Calculated properties

Calculations on Li4TeSeO8 [P2221] with DFT-PBEsol yield a mean electronic relative permittivity of 3.546 and a long-wavelength refractive index (mean over directions) of 1.883.
With DFT (LDA), we obtain for half-Heusler TiRhSb [F-43m] a mean electronic relative permittivity of 19.30, a long-wavelength refractive index (mean over directions) of 4.393 and a birefringence (extraordinary less ordinary index) of 0.000.
With DFT-PBEsol, we obtain for AlNbO4 [C2/c] a mean electronic relative permittivity of 5.751 and a long-wavelength refractive index (mean over directions) of 2.398.
With DFT-PBEsol, we obtain for Sr2SnTiO6 [Fm-3m] a mean electronic relative permittivity of 4.937, a long-wavelength refractive index (mean over directions) of 2.222 and a birefringence (extraordinary less ordinary index) of 0.000.
Calculations on K3InBr4 [I4/mmm] with DFT-PBEsol yield a mean electronic relative permittivity of 3.579 and a long-wavelength refractive index (mean over directions) of 1.892.
Calculations on Ge3SiO8 [P2/m] with DFT-PBEsol yield a mean electronic relative permittivity of 4.179 and a long-wavelength refractive index (mean over directions) of 2.044.
With DFT-PBEsol, we obtain for CsRb3Sc4S8 [R3m] a mean electronic relative permittivity of 5.903 and a long-wavelength refractive index (mean over directions) of 2.430.
In experiments on HfSiO4 (phase not stated), the electronic permittivity is 3.8. With DFT-PBEsol, we obtain for HfSiO4 [I41/amd] a mean electronic relative permittivity of 3.969, a long-wavelength refractive index (mean over directions) of 1.992 and a birefringence (extraordinary less ordinary index) of 0.058.
Calculations on Sr3Al2MoO9 [P-3m1] with SOGGA yield a mean electronic relative permittivity of 5.133 and a long-wavelength refractive index (mean over directions) of 2.266.
With DFT-PBEsol, we obtain for MgAgInS3 [Cm] (remark: doubtful) a mean electronic relative permittivity of 6.472 and a long-wavelength refractive index (mean over directions) of 2.544.
Calculations on SrBe2P2 [I4/mmm] with DFT (LDA) (remark: doubtful) yield a mean electronic relative permittivity of 11.86 and a long-wavelength refractive index (mean over directions) of 3.444.
Calculations on ordered Zn0.5Cd0.5SnO3 [R3] with DFT-PBEsol (remark: doubtful) yield a mean electronic relative permittivity of 5.154 and a long-wavelength refractive index (mean over directions) of 2.270.
With DFT (LDA), we obtain for BaGa4O7 [Pmn21] a mean electronic relative permittivity of 3.529 and a long-wavelength refractive index (mean over directions) of 1.879.
With DFT-PBEsol, we obtain for ordered Mg0.5Cd0.5Se0.25Te0.75 [Amm2] (remark: doubtful) a mean electronic relative permittivity of 6.828 and a long-wavelength refractive index (mean over directions) of 2.613.
With DFT-PBEsol, we obtain for BaGaAlTe4 [P4/nbm] (remark: doubtful) a mean electronic relative permittivity of 8.387 and a long-wavelength refractive index (mean over directions) of 2.896.